DFT results

| formula | symmetry | case | theory | remark | result |
|---|---|---|---|---|---|
| HgGeS2 | - | freestanding sheet, in the HgGeSe2 lattice | LDA | - | calculated smallest direct gap 0.508 eV |
| barium iron niobate (Ba2FeNbO6) | #38 | collinear AFM, moments changing sign from one (001) plane to the next | PBEsol | doubtful: it includes the strain energy of another functional's geometry | energy relative to the ferromagnetic start -58.12 meV per Fe atom |
| Nb3Sr2BaO9 | #123 | - | optB88-vdW | doubtful: it includes the strain energy of another functional's geometry | formation energy -3.24 eV per atom |
| ordered PbTe0.25Se0.75 | #221 | -3.6% uniaxial strain parallel to [111] | PET-MAD-S 1.6 (machine-learned potential) | - | energy relative to the unstrained cell 3.944 meV/atom; uniaxial stress, positive in tension -1.096 GPa |